PBEsol run on tetragonal Cl5 Cs2 Ni1 (No. 107), neutral Cl vacancy (site 1 of 2), 32-atom cell, μi = μi(pure element) finished: defect formation energy = 0.72 eV
HSE06 run on InMn2GaO6 (R3), Si substituting for Ga, 1 in 4 finished: computed widest gap near the Fermi level = 0.224 eV, computed gap between filled and empty levels = 0.000 eV, net spin moment of the cell = 33 μB, largest spin moment on one atom = 4.544 μB